DFT results

Compound	Symmetry	lab value	Method	Result
calcium wolframate	I4$_1$/a	density = 6.062 g/cm³ (293 K)	r²SCAN+rVV10	density 6.24 g/cm3; decomposition energy ΔE$_d$ (compound minus competing phases) -135 meV per atom; cohesive energy (E$_{coh}$) 6.58 eV/atom
MoDyO$_4$Br	P$\bar{1}$	-	r2SCAN	density 5.42 g/cm3; decomposition energy ΔE$_d$ (compound minus competing phases) -21 meV per atom
CrScSr$_2$AsO$_3$	P4/nmm	-	r2SCAN	density 4.92 g/cm3; decomposition energy ΔE$_d$ (compound minus competing phases) -6 meV per atom; cohesive energy (E$_{coh}$) 5.39 eV/atom; density of states at the Fermi energy 0.22 per eV per atom
Hg$_4$MgSe$_5$	I$\bar{4}$m2	-	r²SCAN+rVV10	density 7.15 g/cm3; decomposition energy ΔE$_d$ (compound minus competing phases) 31 meV per atom; cohesive energy (E$_{coh}$) 2.30 eV/atom
TaBr$_4$Cl	P$\bar{1}$	-	r2SCAN	density 4.52 g/cm3; decomposition energy ΔE$_d$ (compound minus competing phases) 3 meV per atom; cohesive energy (E$_{coh}$) 3.59 eV/atom
GaNbZr	P6$_3$/mmc	-	r2SCAN	density 7.67 g/cm3; decomposition energy ΔE$_d$ (compound minus competing phases) 61 meV per atom; cohesive energy (E$_{coh}$) 5.43 eV/atom; density of states at the Fermi energy 0.42 per eV per atom
Nd2NiMnO6	P21/c	-	r²SCAN+U	density 7.23 g/cm3; decomposition energy ΔE$_d$ (compound minus competing phases) -49 meV per atom
Tl$_4$Te$_3$Se	I4/mcm	-	r²SCAN+rVV10	density 8.54 g/cm3; decomposition energy ΔE$_d$ (compound minus competing phases) 23 meV per atom; cohesive energy (E$_{coh}$) 2.73 eV/atom; density of states at the Fermi energy 0.41 per eV per atom
MnBaS$_2$	Pnma	density = 4.19 g/cm³ (SrZnO2 type, X-ray diffraction)	r2SCAN	density 4.18 g/cm3; decomposition energy ΔE$_d$ (compound minus competing phases) -11 meV per atom; cohesive energy (E$_{coh}$) 4.60 eV/atom
PtMgO$_3$	R3c	-	r2SCAN	density 8.46 g/cm3; decomposition energy ΔE$_d$ (compound minus competing phases) 21 meV per atom; cohesive energy (E$_{coh}$) 4.76 eV/atom
BaTe2O6	Cmcm	-	r2SCAN	density 6.12 g/cm3; decomposition energy ΔE$_d$ (compound minus competing phases) -21 meV per atom; cohesive energy (E$_{coh}$) 4.30 eV/atom
Ca4GeN4	P-1	-	r2SCAN	density 3.51 g/cm3; decomposition energy ΔE$_d$ (compound minus competing phases) 16 meV per atom; cohesive energy (E$_{coh}$) 4.46 eV/atom
ThSbN	C2/m	-	r²SCAN+rVV10	density 8.85 g/cm3; decomposition energy ΔE$_d$ (compound minus competing phases) -5 meV per atom; cohesive energy (E$_{coh}$) 6.14 eV/atom; density of states at the Fermi energy 0.06 per eV per atom
Tl$_3$NaTe$_2$	C2/m	-	r²SCAN+rVV10	density 6.82 g/cm3; decomposition energy ΔE$_d$ (compound minus competing phases) 68 meV per atom; cohesive energy (E$_{coh}$) 2.66 eV/atom
V7Pd	Im-3m	-	r2SCAN	density 7.21 g/cm3; decomposition energy ΔE$_d$ (compound minus competing phases) 36 meV per atom; cohesive energy (E$_{coh}$) 4.66 eV/atom; density of states at the Fermi energy 0.89 per eV per atom
CuY$_2$KS$_4$	Cmcm	-	r2SCAN	density 3.73 g/cm3; decomposition energy ΔE$_d$ (compound minus competing phases) -23 meV per atom; cohesive energy (E$_{coh}$) 5.03 eV/atom